Simulation summary

When a full inhibitor layer of trimethoxy(phenyl)silane (bound by SiPh(OMe)3 + H* → SiC8H11O2* + CH4O) on amorphous Al₂O₃ film surface with an areal OH density of 7.2/nm² (grafting density 2.7 molecules/nm², 1.11 nm² simulation cell) is calculated with r2SCAN+rVV10 (remark: this method missed its lab check on layers' densities and losses; one patch of a glass that a learned potential made; sensitive to the site; the full layer is bonded otherwise than a lone molecule; the slab has a lower form), the average energy change of the reaction per molecule is -0.86 eV and the adsorption reaction energy of the weakest-bound molecule in the layer (negative = exothermic) is -0.73 eV.